1. pair of neutral Co and Xe atoms in vacuum, lowest-energy spin-unrestricted solution found: scalar-relativistic r2SCAN excess of α over β electrons at an interatomic distance of 2.4 Å 3, excess of α over β electrons at an interatomic distance of 2.6 Å 3, excess of α over β electrons at an interatomic distance of 2.8 Å 3
2. pair of neutral Br and Bi atoms in vacuum, lowest-energy spin-unrestricted solution found: scalar-relativistic r2SCAN excess of α over β electrons at an interatomic distance of 1.4 Å 2, excess of α over β electrons at an interatomic distance of 1.5 Å 2, excess of α over β electrons at an interatomic distance of 1.6 Å 2, excess of α over β electrons at an interatomic distance of 1.8 Å 2, excess of α over β electrons at an interatomic distance of 2 Å 2, excess of α over β electrons at an interatomic distance of 2.2 Å 2
3. pair of neutral Kr and I atoms in vacuum, lowest-energy spin-unrestricted solution found: scalar-relativistic r2SCAN excess of α over β electrons at an interatomic distance of 0.7 Å 1, excess of α over β electrons at an interatomic distance of 0.8 Å 1, excess of α over β electrons at an interatomic distance of 0.9 Å 1, excess of α over β electrons at an interatomic distance of 1 Å 1, excess of α over β electrons at an interatomic distance of 1.1 Å 1, excess of α over β electrons at an interatomic distance of 1.2 Å 1
4. pair of neutral Mn and Cs atoms in vacuum, lowest-energy spin-unrestricted solution found: scalar-relativistic CCSD(T) (remark: less sure, as one determinant describes the pair poorly; unlike r2SCAN's) excess of α over β electrons at an interatomic distance of 1.6 Å 2
5. pair of neutral Sc and Sn atoms in vacuum, lowest-energy spin-unrestricted solution found: scalar-relativistic r2SCAN (remark: spin-contaminated, so the true ground state's may differ) excess of α over β electrons at an interatomic distance of 0.25 Å 1, excess of α over β electrons at an interatomic distance of 2.4 Å 1
6. pair of neutral Ti and La atoms in vacuum, lowest-energy spin-unrestricted solution found: scalar-relativistic Hartree-Fock (remark: unlike r2SCAN's) excess of α over β electrons at an interatomic distance of 2.2 Å 7
7. pair of neutral Zr and Sb atoms in vacuum, lowest-energy spin-unrestricted solution found: scalar-relativistic r2SCAN excess of α over β electrons at an interatomic distance of 1.5 Å 3, excess of α over β electrons at an interatomic distance of 1.6 Å 3, excess of α over β electrons at an interatomic distance of 1.8 Å 3, excess of α over β electrons at an interatomic distance of 2 Å 1, excess of α over β electrons at an interatomic distance of 2.2 Å 1, excess of α over β electrons at an interatomic distance of 2.4 Å 1
8. pair of neutral Zr and In atoms in vacuum, lowest-energy spin-unrestricted solution found: scalar-relativistic ωB97M-V (remark: unlike r2SCAN's) excess of α over β electrons at an interatomic distance of 2.6 Å 3